Computed values

r2SCAN with HSE06 band edges run on 6H-SiC(0001) covered by C49-TiSi2 (remark: this method failed its lab check) finished: n-SBH = 0.75 eV, p-SBH = 2.15 eV
r2SCAN+rVV10 run on Pt3Sn(111)/IrO2(100) (rutile structure) interface finished: equilibrium interface separation d_eq = 1.69 Å
r2SCAN+rVV10 with HSE06 band edges run on Pt(111)/SrF2(111) (fluorite structure) interface finished: n-SBH = 4.71 eV
r2SCAN+rVV10 with HSE06 band edges run on hexagonal YCu5(10-10) on cubic SrTiO3(100) (remark: this method failed a lab check: a barrier's change between two metals on one substrate) finished: n-SBH = 0.10 eV, p-SBH = 3.23 eV
r2SCAN+rVV10 with HSE06 band edges run on Fm-3m Na2Se(110) on I-42m Cu2ZnSiTe4(110) finished: valence band lineup (Na2Se measured from Cu2ZnSiTe4) = -0.88 eV, conduction band lineup (Na2Se measured from Cu2ZnSiTe4) = 1.19 eV
r2SCAN+rVV10 run on hexagonal MoS2(0001)/orthorhombic Si2N2O(100) junction finished: interfacial work of separation = 0.25 J m⁻²
r2SCAN+rVV10 with HSE06 band edges run on rhombohedral Bi(01-12) on trigonal SrGeTeO6(11-22) (remark: this method failed a lab check: a barrier's change between two metals on one substrate) finished: n-SBH = 1.69 eV, p-SBH = 3.56 eV
r2SCAN+rVV10 run on tetragonal LaOCl(001)/fcc Rh(100) junction (remark: this method missed its lab check) finished: film's out-of-plane static permittivity = 10.5
r2SCAN meta-GGA run on Si0.1Sn0.9O2/4H-SiC interface (remark: a learned potential made the glass) finished: density of the insulating layer = 5.418 g cm⁻³, optical permittivity of the dielectric = 3.654
r2SCAN+rVV10 run on Pm-3m ScPt3(100) on P63mc BeO(10-10) finished: minimum distance across the interface d_min = 2.15 Å, interface dipole = 0.62 eV
r2SCAN+rVV10 run on hexagonal TaB2(10-11)/monoclinic Gd3BiO3(001) junction finished: minimum distance across the interface d_min = 2.50 Å, interface dipole = 2.23 eV
r2SCAN with HSE06 band edges run on GaN(10-10) covered by HfMo2 (remark: this method failed its lab check) finished: n-SBH = 0.75 eV, p-SBH = 2.41 eV
r2SCAN meta-GGA run on S in place of Si at the interface of CoSi2(111) on Si(111), type B, 0.65×10¹⁴ per cm² (remark: an idealized interface; this method failed its lab check) finished: change in electron barrier height upon doping = -0.01 eV
r2SCAN+rVV10 with HSE06 band edges run on Fm-3m Cs2TeBr6(100) on Fd-3m MgSc2S4(100) finished: valence band lineup (Cs2TeBr6 measured from MgSc2S4) = 0.10 eV, conduction band lineup (Cs2TeBr6 measured from MgSc2S4) = -0.07 eV
r2SCAN with HSE06 band edges run on crystalline Hf3ZrN4 deposited on Al2O3 (remark: a learned potential made the glass; doubtful) finished: p-SBH = 2.888 eV
r2SCAN+rVV10 run on P21/m MoTe2(001) on Fm-3m NbC(100) finished: interfacial work of separation = 0.88 J m⁻², minimum distance across the interface d_min = 2.90 Å, contact potential difference Φ(MoTe2) − Φ(NbC) = 1.05 eV
r2SCAN+rVV10 with HSE06 band edges run on L10 NbIr(110) on trigonal CaCd2Sb2(0001) (remark: this method failed a lab check: a barrier's change between two metals on one substrate) finished: n-SBH = 0.35 eV, p-SBH = 0.23 eV
r2SCAN with HSE06 band edges run on Si(100) covered by GdSi, with interfacial P (remark: this method failed its lab check; 4f levels left out) finished: n-SBH = 0.38 eV, p-SBH = 0.74 eV
HSE06+SOC run on AlAs0.375Sb0.625/Al0.75Ga0.25As0.4375Sb0.5625 on InP(001) finished: conduction band lineup (Al0.75Ga0.25As0.4375Sb0.5625 measured from AlAs0.375Sb0.625) = 0.107 eV, valence band lineup (AlAs0.375Sb0.625 measured from Al0.75Ga0.25As0.4375Sb0.5625) = -0.035 eV, computed E_g(AlAs0.375Sb0.625) = 1.414 eV, computed E_g(Al0.75Ga0.25As0.4375Sb0.5625) = 1.485 eV
r2SCAN+rVV10 with HSE06 band edges run on triclinic HfZrO4(001) [baddeleyite (001)] grown on ferroelectric orthorhombic ZrO2(100) finished: valence band lineup (HfZrO4 measured from ZrO2) = 0.24 eV, conduction band lineup (HfZrO4 measured from ZrO2) = 0.10 eV
r2SCAN+rVV10 run on tetragonal Ir3Si(001)/C49 ZrSi2(010) junction finished: interfacial work of separation = 6.06 J m⁻², minimum distance across the interface d_min = 2.45 Å, contact potential difference Φ(Ir3Si) − Φ(ZrSi2) = 1.11 eV
HSE06+SOC run on Si/Ge heterojunction (substrate: Si0.75Ge0.25(110)) finished: conduction band lineup (Ge measured from Si) = 0.338 eV, valence band lineup (Si measured from Ge) = -0.958 eV, computed E_g(Si) = 1.052 eV, computed E_g(Ge) = 0.432 eV [measured: the interface of Si with Ge: conduction band offset = 0.222 eV (in size, 298 K, n-Ge on p-Si heterojunction, capacitance-voltage), valence band offset = 0.17 eV (Ge's edge is the higher, (100) face, pseudomorphic, strained Si on Ge substrate; derived using calculated deformation potentials, core-level photoemission)]
r2SCAN with HSE06 band edges run on AlGaAs2(110) covered by RhSi (remark: this method failed a lab check: a barrier's change between two contacts on one III–V crystal; this method failed a lab check: a barrier's change between two nitrides or other such compounds on Si or Ge) finished: n-SBH = 0.95 eV, p-SBH = 0.79 eV
r2SCAN+rVV10 run on cubic TiC(100)/hexagonal Ti2AlC(0001) junction finished: interfacial work of separation = 4.04 J m⁻², minimum distance across the interface d_min = 2.19 Å, contact potential difference Φ(TiC) − Φ(Ti2AlC) = -0.22 eV